crystal & case & method & remark & result \\
\hline
Sn–Os pair (neutral atoms, isolated) & zero of energy at infinitely separated atoms, lowest electronic state obtained & scalar-relativistic LDA & not checked against measurements; lacks spin-orbit coupling, which matters here & V(r = 1.1 Å) 183.8 eV; V(r = 1.2 Å) 117.6 eV; V(r = 1.3 Å) 75.04 eV; V(r = 1.4 Å) 47.64 eV; V(r = 1.5 Å) 29.99 eV; V(r = 1.6 Å) 18.02 eV \\
3C-SiC (F-43m) with In on 3.12% of the C sites (1.5×10²¹ cm⁻³) & periodic array of neutral dopants, at the undoped r2SCAN lattice, no spin-orbit coupling & HSE06 on r2SCAN geometries & not checked against measurements & computed mean energy of the second-lowest minority-spin In p level in the gap (above the valence band edge) 2.24 eV; computed bottom of the second-lowest minority-spin In p level in the gap (above the valence band edge) 2.24 eV; computed top of the second-lowest minority-spin In p level in the gap (above the valence band edge) 2.24 eV; filling of the second-lowest minority-spin In p level in the gap 50 %; share on In of the second-lowest minority-spin In p level in the gap 31 % \\
reaction [Cu(H$_{2}$O)$_{6}$]²⁺ + C$_{2}$O$_{4}$²⁻ ⇌ [Cu(C$_{2}$O$_{4}$)(H$_{2}$O)$_{4}$] + 2 H$_{2}$O in aqueous solution & ligand, in any protonation state: oxalate & r2SCAN-D4/SMD//B3LYP-D4 with 12 explicit outer waters & the same calculation in ωB97M-V/SMD missed its lab check; the method's mean absolute error on like measurements is 1.9 log units & decadic logarithm of the complexation constant at 25 °C 11.5 \\
4H-SiC & Si-site vacancy adjacent to the F interstitial, 4H polytype, charge -1, spin 1, on the hexagonal site of Si, about Cs symmetry, nucleus: Si with 4 C at 1.81 to 1.90 Å, 1.81 Å from the atom with the most spin, mean of 2 alike & HSE06 & the isotropic part lacks core polarization & A$_{iso}$(²⁹Si) 13.5 MHz; axial component b of the ²⁹Si hyperfine tensor (A∥ = a + 2b) 0.23 MHz \\
CdI2-type HfS$_{2}$ & Li interstitial & r2SCAN+rVV10 with HSE06 band edges + a hydrogenic model with r2SCAN's band mass & a lower state may be missing & donor level (+/0) above E$_{v}$ 1.83 eV; donor level (+/0) below E$_{c}$ 0.02 eV \\
gaseous TiCl3(NCMe) & name: (acetonitrile)trichlorotitanium & ωB97M-V//ωB97X-D3(BJ) & not checked against measurements & adiabatic electron affinity EA_ad 1.56 eV \\
substitutional F at the O site in a-InGaZnO with In:Ga:Zn = 5:1:6 & E$_{F}$ = E$_{C}$, with ½F$_{2}$ and ½O$_{2}$ as reference states & r2SCAN & a learned potential made the glass; not checked against measurements; some sites trap no further electrons; some of its traps are shallow in r2SCAN, and may ionise in a larger cell & standard deviation of the formation energy over sites, charge state -1 0.61 eV \\
In$_{2}$O$_{3}$ (bixbyite), (111) surface, no adsorbates & top In atom (originally bonded to 5 O) carrying 3 Cl and 1 THF (the surface has 3 H on its O atoms), 1.78 nm² surface cell & r2SCAN+rVV10 & a state may be metastable & Bader charge q of the indium atom 1.79 e; Σq_Bader over the ligands -1.85 e; outward displacement Δz of the indium atom 2.96 Å; shortest In–surface bond length 2.06 Å; CN of In to the surface (remaining bonds, excluding ligands) 1 \\